DFT results

At the PET-OMat-S (machine-learned potential) level, Ti₅VC₄ [P3̄m1] shows a lowest zone-centre optic mode frequency (negative when imaginary) of -47.27 cm⁻¹.